First-principles data

A neutral Ta vacancy in TaTi₃N₄ (P3̄m1) (32-atom cell, μi = μi(pure element)) was studied in WC (remark: doubtful: it includes the strain energy of another functional's geometry), where its E_form equals 2.8 eV.
A neutral Zr vacancy in ordered Hf₀.₅Zr₀.₅O₂ (P4̄m2) (24-atom cell, μi = μi(pure element)) was studied in DFT (PBE), where its E_form equals 15.9 eV.
Within DFT (PBEsol), a neutral C-on-N antisite (site 3 of 3) in Ti6CN5 (P2/m) (24-atom cell, from the pure elements) is found to have an E_form of 2.0 eV.
Within SevenNet-0 (machine-learned potential), a neutral In-on-Al antisite in InGaAlSb3 (P3m1) (24-atom cell, from the pure elements) is found to have an E_form of 0.2 eV.
Within DFT (LDA), a neutral Sn vacancy (site 2 of 4) in Sn₂SiGe₃ (P3m1) (36-atom cell, μi = μi(pure element)) (remark: doubtful: it includes the strain energy of another functional's geometry) is found to have an E_form of 1.4 eV.
A neutral Cd vacancy in ordered Zn₀.₅Cd₀.₅Te (I4̄2d) (32-atom cell, μi = μi(pure element)) was studied in MACE-MPA-0 (machine-learned potential), where its E_form equals 1.5 eV.
A neutral Pd-on-Si antisite defect (next to 6 Co, 1 Pd and 6 Si) in Co₃PdSi₄ (R3) (32-atom cell, μi = μi(pure element)) was studied in optB88-vdW (remark: doubtful: it includes the strain energy of another functional's geometry), where its E_form equals 0.5 eV.
A neutral Se-on-S antisite (site 2 of 4) in WMo3S4Se4 (P3m1) (36-atom cell, from the pure elements) was studied in PET-OMAD-S+D3(BJ) (machine-learned potential), where its E_form equals 0.7 eV.
A neutral Mo-on-Al antisite defect in MoAlB MAB phase (Cmcm) (30-atom cell, μi = μi(pure element)) was studied in DFT (r2SCAN), where its E_form equals 2.0 eV.
A neutral Si vacancy (next to 5 Si and 5 W) in W2GeSi3 (Amm2) (36-atom cell, from the pure elements) was studied in DFT (PBE), where its E_form equals 2.3 eV.
Neutral interstitial O in HgBa₂CuO₄ (P4/mmm) (32-atom cell, μi = μi(pure element)) was studied in SevenNet-l3i5 (machine-learned potential), where its E_form equals 0.4 eV.
A neutral Hf-on-Zr antisite defect in ordered Hf₀.₂₅Ti₀.₂₅Zr₀.₅O₂ (I4̄2m) (48-atom cell, μi = μi(pure element)) was studied in BLYP (remark: doubtful: it includes the strain energy of another functional's geometry), where its E_form equals -0.2 eV.
A neutral Si vacancy (next to 1 Co, 3 Ni and 6 Si) in TiCoNiSi6 (P3m1) (36-atom cell, from the pure elements) was studied in SevenNet-l3i5 (machine-learned potential), where its E_form equals 1.6 eV.
A neutral Si vacancy in Pb₃Si₂C (I4̄m2) (30-atom cell, μi = μi(pure element)) was studied in DFT (r2SCAN), where its E_form equals -0.6 eV.
Within DFT (PBE), a neutral Hf-on-Ti antisite defect in HfZrTiN₃ (P3m1) (24-atom cell, μi = μi(pure element)) (remark: doubtful: it includes the strain energy of another functional's geometry) is found to have an E_form of 0.0 eV.
A neutral Se-on-S antisite (site 4 of 5) in Mo4S5Se3 (Pm) (24-atom cell, from the pure elements) was studied in PBE+D3(BJ), where its E_form equals 0.5 eV.